r2SCAN ΔSCF run on alpha-quartz SiO2, C(O)–B(Si) center, charge +1, atom: B with 2 O at 1.33 to 1.34 Å and 1 C at 1.59 Å, part of the defect (remark: such values missed their lab check, which had only other elements) finished: ΔE_B(B 1s) relative to B_Si (q = -1) = 1.81 eV, initial-state contribution to the B 1s core-level shift relative to substitutional B on the Si site in charge state -1 = 2.18 eV, core-hole screening contribution to the B 1s binding-energy shift with respect to substitutional B_Si with charge -1 = -0.37 eV
PBEsol ΔSCF on r2SCAN geometries run on h-BN in P63/mmc, Mg on B's site, at the measured lattice, charge -1, atom: B with 3 N at 1.38 to 1.48 Å, 2.5 Å from the defect (remark: such values missed their lab check, which had only other elements) finished: B 1s core-level shift relative to the perfect crystal = -1.63 eV
r2SCAN ΔSCF on r2SCAN+rVV10 geometries run on non-crystalline Al2O3 carrying 7.2 OH per nm² of surface, B atom (in B2H6; bonded to 3 H, and to O of the surface) of reacted B2H6 (rearranged), coverage 0.90 per nm² (remark: not checked against measurements; one small patch, and a learned potential made the glass; the surface is metastable, as it has a lower form; other products may be lower) finished: ΔBE(B 1s) vs. B bonded to 4 H and B in B2H6(g) = -1.28 eV, ΔBE_initial-state(B 1s) vs. B bonded to 4 H and B in B2H6(g) = 0.01 eV, core-hole screening contribution to the B 1s binding energy shift with respect to B bound to 4 H and another B in gaseous B2H6 = -1.29 eV
HSE06 ΔSCF on r2SCAN geometries run on AlN, N(i)–B(Al) center, charge +3, atom: B with 3 N at 1.45 to 1.48 Å, part of the defect (remark: such values missed their lab check, which had only other elements) finished: ΔE_B(B 1s) relative to B_Al (q = 0) = 1.77 eV
PBEsol ΔSCF on r2SCAN+rVV10 geometries run on Si(100)-(2×1):H with H–Si–Si–H dimers, B atom (in B2H5; bonded to 3 H and B, and to Si of the surface) of the adsorbed product of the step Si-H* + B2H6 → Si-B2H5* + H2, coverage 0.85 per nm² (remark: not checked against measurements; the product may have lower forms; less sure, as electrons probably drifted into a level that the hole pulls down) finished: ΔBE(B 1s) vs. B bonded to 4 H and B in B2H6(g) = -2.26 eV